Calculated properties

Formula	Symmetry	Method	Width of hyperbolic range [eV]	Mean interband ε2 from 800 to 2500 nm
LaMg2Au4In	#166	DFT-r2SCAN	0.00	43
LaCuZn4	P-6m2	DFT-r2SCAN	0.00	36